[r2SCAN+rVV10] Cs2Se5 [P212121]: formation energy = -0.75 eV/atom
[r2SCAN] Ni3RhCu [P21/m, No. 11]: net magnetic moment = 0.60 μB/atom
[r2SCAN] K2ThNpO6 [Fm-3m, No. 225]: energy above hull = 69 meV/atom, cohesive energy = 6.00 eV/atom, density = 6.42 g/cm³, formation energy with spin-orbit coupling = -3.124 eV/atom
[r2SCAN] ScZr6In [P-6m2, No. 187]: volume = 23.0 Å³/atom
[r2SCAN] YHfGa3 [Cmcm, No. 63]: states at the Fermi level per eV per atom of its element (Y 4d) = 0.62, states at the Fermi level per eV per atom of its element (Hf 5d) = 0.74, states at the Fermi level per eV per atom of its element (Ga 4s) = 0.009, states at the Fermi level per eV per atom of its element (Ga 4p) = 0.13
[r2SCAN] HfAu2Zn [P63/mmc, No. 194]: states at the Fermi level = 0.56 per eV per atom
[r2SCAN+rVV10] Ba6As3N [R-3, No. 148]: mean Bader charge (Ba) = 1.26 e, mean Bader charge (As) = -1.90 e, mean Bader charge (N) = -1.88 e
[r2SCAN] NaSr2OsO6 [P21/c], 189Os Mössbauer spectrum: isomer shift against a source of ¹⁸⁹Ir (Os) = -1.98 mm/s
[r2SCAN] Ni5IrPt6 [Immm]: nearest neighbours (Ni–Pt) = 2.59 Å, nearest neighbours (Ni–Ir) = 2.67 Å
[r2SCAN] winstanleyite (TiTe3O8): bulk modulus = 38 GPa
[r2SCAN] TaNbCrMn [F-43m, No. 216]: states at the Fermi level per eV per atom of its element (Ta 5d) = 0.24, states at the Fermi level per eV per atom of its element (Nb 4d) = 0.26, states at the Fermi level per eV per atom of its element (Cr 3d) = 0.74, states at the Fermi level per eV per atom of its element (Mn 3d) = 0.48
[r2SCAN] Au4InSi [P-1, No. 2]: mean Bader charge (Au) = -0.47 e, mean Bader charge (In) = 0.87 e, mean Bader charge (Si) = 0.99 e
[r2SCAN] VMnCo4Si2 [R-3m, No. 166]: colour CIELAB (L*) = 75, colour CIELAB (a*) = 0.00, colour CIELAB (b*) = -10, colour CIELAB (C*) = 10
[r2SCAN+rVV10] RbCoCrTe3 [P21/m, No. 11]: spin polarisation of current = -53 %
[r2SCAN] ZrTi2N4 [Cmcm, No. 63]: reflectance (450 nm) = 43 %, reflectance (550 nm) = 37 %, reflectance (633 nm) = 33 %, reflectance (650 nm) = 33 %
[r2SCAN] Hf3Co6P5 [Pmmn, No. 59]: electrons per atom (filled shells, Hf 5d) = 3.2, band centre from the Fermi level (filled shells, Hf 5d) = -3.50 eV, electrons per atom (filled shells, Co 3d) = 7.9, band centre from the Fermi level (filled shells, Co 3d) = -2.38 eV, electrons per atom (filled shells, P 3p) = 3.7, band centre from the Fermi level (filled shells, P 3p) = -5.45 eV